DFT-PBEsol predicts that Pd3 cluster adsorbed on clean TiN(100) (most favorable adsorption geometry found, cluster unreacted with the surface) (remark: the same calculation in r2SCAN+rVV10 missed its lab check) has an energy gain per atom on clustering of isolated adatoms (positive if clustering is favourable) of 0.51 eV, a dissociation energy for loss of one atom as an isolated adatom of 0.81 eV, an energy per atom relative to the bulk metal of 1.12 eV and a mean adsorption energy per atom relative to free atoms (positive = exothermic) of 3.33 eV.

rev-vdW-DF2 gives a 6-atom Rh cluster on Si(111), with one CH3 on each top Si atom (lowest form found, unreacted with the surface) (remark: the same calculation in r2SCAN+rVV10 missed its lab check; may include a change of the surface itself; an atom lies within the surface; includes the cost of raising sunken adatoms to the surface; rests on an intact structure that is metastable against reacting with the surface) an energy gain per atom on clustering of isolated adatoms (positive if clustering is favourable) of -1.37 eV and a dissociation energy for loss of one atom as an isolated adatom of -0.81 eV.

r²SCAN+rVV10 predicts that the Co3 cluster on a (101)-oriented α-cristobalite SiO₂ substrate with an areal density of 4.9 Si-CH₃/nm² (most favorable adsorption geometry found, cluster unreacted with the surface) (remark: this method missed its lab check; rests on an intact structure that is metastable against reacting with the surface) has an energy gain per atom on clustering of isolated adatoms (positive if clustering is favourable) of 1.25 eV, a dissociation energy for loss of one atom as an isolated adatom of 1.87 eV and a mean adsorption energy per atom relative to free atoms (positive = exothermic) of 1.79 eV.

DFT-PBEsol gives Rh_2/α-Al₂O₃(0001) (fluorinated surface, 15.3 bridging F nm⁻²) (most favorable adsorption geometry found, cluster unreacted with the surface) (remark: the same calculation in r2SCAN+rVV10 missed its lab check) an energy gain per atom on clustering of isolated adatoms (positive if clustering is favourable) of 1.96 eV, a dissociation energy for loss of one atom as an isolated adatom of 3.93 eV, an energy per atom relative to the bulk metal of 4.70 eV and a mean adsorption energy per atom relative to free atoms (positive = exothermic) of 1.98 eV.

DFT-PBEsol gives Au3/Ru(0001) (most favorable adsorption geometry found, cluster unreacted with the surface) (remark: the same calculation in r2SCAN+rVV10 missed its lab check) an energy gain per atom on clustering of isolated adatoms (positive if clustering is favourable) of 0.12 eV, a dissociation energy for loss of one atom as an isolated adatom of 0.24 eV, an energy per atom relative to the bulk metal of -0.07 eV and a mean adsorption energy per atom relative to free atoms (positive = exothermic) of 3.80 eV.